Sc4Co (#87) by WC => average DOS within approximately ±0.2 eV of the Fermi level 1.242 states/eV per atom